DFT results

1. Cs3BiU2S9 [P-3m1]: r2SCAN+rVV10 effective hole mass parallel to the ab plane 0.69 m_0, c-axis hole mass m<sub>h</sub>,c 0.87 m_0
2. C<sub>7</sub>H<sub>3</sub>BrFNO<sub>3</sub> [P2<sub>1</sub>]: r2SCAN+rVV10 energy offset between the first and second valence bands 0.12 eV
3. FeCuSb [R3m]: HSE06 computed bandgap energy 0.00 eV
4. VWCr<sub>2</sub> [F-43m]: r2SCAN net magnetic moment μ 0.00 Bohr magnetons per atom
5. Sc6TeO12 [R-3]: r2SCAN K/μ 2.10, longitudinal wave velocity 8.02 km/s, sound velocity v<sub>T</sub> (shear mode) 4.33 km/s, average elastic wave velocity v<sub>m</sub> 4.83 km/s, Debye temp. 640 K, κ<sub>L</sub>,min 1.8 W m-1 K-1
6. Y<sub>3</sub>In<sub>3</sub>ZrSe<sub>8</sub> [R-3m]: r2SCAN+rVV10 electron effective mass for density of states calculations 1.3 m_0, conduction-band effective DOS at 300 K 3.6e+19 cm^-3, energy separation between the two lowest conduction bands 0.19 eV, effective hole mass 0.24 m_0, hole density-of-states effective mass 0.27 m_0, effective density of states for holes at T = 300 K 3.5e+18 cm^-3
7. ZrFe<sub>2</sub>B<sub>2</sub> [I4/mmm]: r2SCAN bulk resistivity times mean free path along the axis where the product is largest 16.8 ×10⁻¹⁶ Ω m², degree of spin polarization of the current 45 %
8. RbSn<sub>2</sub>VBr<sub>8</sub> [P-1]: r2SCAN+U+rVV10 Curie temperature (Tc) 2.1 K, magnetic transition temperature from mean-field theory (MFT) 3.0 K, T<sub>CW</sub> 3.0 K, bandwidth of the spin-wave dispersion 1.6 meV, spin-wave stiffness 6.3 meV Å², exchange stiffness 0.01 pJ/m
9. CsAuPaTe<sub>3</sub> [Cmcm]: r2SCAN+rVV10 net magnetic moment μ 0.00 Bohr magnetons per atom
10. Sn<sub>2</sub>SbSe [P4mm]: r2SCAN+rVV10 mean atomic volume 28.2 Å³/atom
11. tetragonal NdNi9Si2 [I41/amd]: r2SCAN Nd 5d partial density of states at the Fermi level per eV per Nd atom 0.28, Ni 3d partial density of states at the Fermi level per eV per Ni atom 0.62, Si 3p partial density of states at the Fermi level per eV per Si atom 0.17
12. La<sub>4</sub>CoSnSb [Cmcm]: r2SCAN ΔE<sub>f</sub> -0.77 eV/atom
13. Mg<sub>2</sub>Co<sub>5</sub>B<sub>4</sub> [Fmmm]: r2SCAN unscreened intraband plasma energy 2.74 eV, lowest of the three principal unscreened plasma energies 1.79 eV, lowest bulk plasmon energy 18.46 eV, solar absorptance α<sub>s</sub> (opaque) 48 %, daylight transmission at 10 nm thickness 29 %, hyperbolic bandwidth 0.00 eV
14. RbBrCl<sub>4</sub> [P-1]: r2SCAN+rVV10 shifted to the HSE06 gap n(0) 2.04, high-frequency dielectric constant 4.16, real part of the complex refractive index at 589 nm 2.20, long-wavelength Δn 0.794, double refraction for 589 nm light 1.009, reciprocal dispersive power 7.5
15. HfTiMoPt [F-43m]: r2SCAN wavelength of the dip in R(λ) 550 nm, reflectivity at the dip wavelength 52 %
16. BiTeO4 [Cc]: r2SCAN electron effective mass for density of states calculations 1.2 m_0, conduction-band effective DOS at 300 K 3.1e+19 cm^-3, energy separation between the two lowest conduction bands 0.16 eV, effective hole mass 1.7 m_0, hole density-of-states effective mass 4.3 m_0, effective density of states for holes at T = 300 K 2.2e+20 cm^-3